alpha-quartz GeO2 (space group P3121), vacancy of O next to interstitial H, charge -1, C2 symmetry / PBEsol at r2SCAN's lattice (remark: the structure may be metastable in r2SCAN) / H–O bond length at the defect 0.983 Å / d(H···O) from the defect H to the closest acceptor it faces 2.057 Å
theta-Al2O3 (space group C2/m, #12), H interstitial defect, Cs geometry, charge q = +1 / HSE06 at r2SCAN's lattice / H–O bond length at the defect 0.969 Å / d(H···O) from the defect H to the closest acceptor it faces 2.166 Å
rutile O2Sn (space group P4_2/mnm, #136), Zn–H defect pair (Zn_Sn–H_i), q = -1, point group C1 / PBEsol at r2SCAN's lattice / H–O bond length at the defect 1.004 Å / d(H···O) from the defect H to the closest acceptor it faces 1.862 Å
periclase (MgO), Li–H defect pair (Li_Mg–H_i), Cs geometry, charge q = 0 / PBEsol at r2SCAN's lattice / H–O bond length at the defect 0.996 Å / d(H···O) from the defect H to the closest acceptor it faces 1.94 Å / Li–H bond length at the defect 1.732 Å